Computed values

In2S3 (space group I41md) by r2SCAN+rVV10 → ab-plane effective electron mass 0.31 mₑ, c-axis electron effective mass 0.32 mₑ
MnNi4Sb (space group #12) by r²SCAN → d ln μ/d ln V of the magnetic moment μ 0.90, K 166 GPa
ZrZn11Al (space group C2/m) by r²SCAN → bulk elastic modulus 105 GPa
Fe2TaTe3 (space group #11) by r2SCAN+rVV10 → Fermi-level density of states 0.20 per eV per atom
Zr3Mn8Zn (space group #156) by r²SCAN → ρλ product along the least favorable axis 55.1 ×10⁻¹⁶ Ω m²
ordered Cd0.2Zn0.8Se (space group #119) by r²SCAN → ab-plane effective electron mass 0.13 mₑ, c-axis electron effective mass 0.13 mₑ
Cs2In7Bi (space group #115) by r²SCAN → ρλ product along the least favorable axis 141 ×10⁻¹⁶ Ω m²
CsK2TeCl (space group Cmcm) by r2SCAN+rVV10 → conduction-band effective mass 0.37 mₑ
CaPdSn (space group #189) by r²SCAN → width of the hyperbolic frequency range 0.00 eV, mean imaginary part of the interband dielectric function from 800 to 2500 nm 31
KAcNb6Cl18 (space group #146) by r2SCAN+rVV10 → mean net atomic charge of K from Bader analysis 0.90 e, mean net atomic charge of Ac from Bader analysis 2.28 e, mean net atomic charge of Nb from Bader analysis 1.39 e, mean net atomic charge of Cl from Bader analysis -0.64 e
BaLa5Sn3 (space group #193), Sn-119 Mossbauer data by r²SCAN → isomer shift (IS) at the Sn site relative to CaSnO3 or SnO2 1.85 mm/s, Sn quadrupole splitting 0.33 mm/s, EFG Vzz (Sn) -3.57 ×10²¹ V/m², ηQ(Sn) 0.91
Cu2C2N3H2Cl2 (space group #74) by r²SCAN → calculated energy gap for the semiconducting spin direction 3.52 eV